| Crystal | Symmetry | Case | Functional | Result |
|---|---|---|---|---|
| Sb4SeTe5 | Cm | - | r2SCAN+rVV10 | average electron effective mass 0.13 m0 |
| ordered InGa₀.₅Al₀.₅Se₃ | No. 146 | uniaxially strained by -1% along [112̄0] | PET-MAD-S 1.6 (machine-learned potential) | volume 23 Å³/atom |